Computed values

Task: estimate the transition-state theory on HSE06-D3(BJ)//r2SCAN+rVV10 result for butanoic acid adsorbed on methylated amorphous SiO2 (a model of SiOCH), with 2.8 Si-CH3 and 1.4 OH per nm² (1.45 nm² cell, gas at 10 Pa) (remark: not checked against measurements; one patch of a glass that a learned potential made; the slab may have a lower form).
Answer: log10(θ) at adsorption-desorption equilibrium for the intact molecule, 250 °C, reactions ignored -4.9

Q: What does transition-state theory on optB88-vdW//r2SCAN+rVV10 give for tetrakis(dimethylamido)molybdenum adsorbed on a full inhibitor layer of acetic acid (bound by AcOH + NH2* → C2H3O2* + NH3; 4.3 per nm²), less one molecule per cell, on a-Si$_{3}$N$_{4}$ slab terminated by NH$_{2}$ (4.3 nm⁻²) and NH (4.3 nm⁻²) (1.16 nm² supercell, gas pressure 10 Pa) (remark: not checked against measurements; one patch of a glass that a learned potential made; the slab has a lower form; with estimated vibrations)?
A: The log10(θ) at adsorption-desorption equilibrium for the intact molecule, 250 °C, reactions ignored is -5.7.